DFT results

crystal, space group, case, functional, remark, ionization energy [eV], expt.
orthorhombic AlBP2, Pmn21, "(100) surface, 12.1-Å-thick slab", HISS, -, 5.96, -
cubic KBaHgSb, F-43m, "(110) surface, 8.7-Å-thick slab", HSE06 hybrid DFT, -, 3.24, -
monoclinic SnPtSSe3, Cm, "two-dimensional crystal, thickness of 2 layers", r2SCAN+rVV10, doubtful, 5.97, -
orthorhombic Zn2TaN3, Cmc21, "(100) surface, 14.6-Å-thick slab", r2SCAN meta-GGA, -, 5.75, -
monoclinic ZrSn2S5Se, Cm, "two-dimensional crystal, thickness of 2 layers", r2SCAN meta-GGA, -, 6.41, -
In5P2As3, I-4m2, "(100) surface, 4.2 Å film", MVS, -, 5.72, -
tetragonal TlGaSe2, I4/mcm, "(100) surface, 8.0-Å-thick slab", r2SCAN meta-GGA, -, 6.10, -
orthorhombic ZnSe, Pmmn, "(010) surface, 12.3-Å-thick slab", DFT (PBEsol), -, 5.59, ZnSe (F-43m): ionisation energy 6.7 eV (approximate value)